Calculated properties

Crystal & Space group & System & Functional & Remark & Result \\
\hline
Mg2 O6 Si1 Ti1 & #146 & biaxial ε$_{∥}$ = -0.8%, (10$\bar{1}$0) plane & GGA-PBE & - & E$_{strained}$ − E$_{unstrained}$ 1.448 meV atom⁻¹; mean biaxial stress (tension positive) -2.672 GPa \\
Cu4 Sc1 Y3 & #229 & biaxial ε$_{∥}$ = -3%, (001) plane & DFT-LDA & doubtful & E$_{strained}$ − E$_{unstrained}$ 13.60 meV atom⁻¹ \\
ordered Ge$_{0.25}$Si$_{0.75}$O$_{2}$ & #65 & biaxial ε$_{∥}$ = +1.6%, (001) plane & SevenNet-0 (machine-learned potential) & - & E$_{strained}$ − E$_{unstrained}$ 5.710 meV atom⁻¹; mean biaxial stress (tension positive) 6.500 GPa \\
GeSiCSn & P3m1 & -1.6% uniaxial strain along [11-20] & PET-OMat-S (machine-learned potential) & - & E$_{strained}$ − E$_{unstrained}$ 2.178 meV atom⁻¹; uniaxial tensile stress (negative in compression) -2.335 GPa \\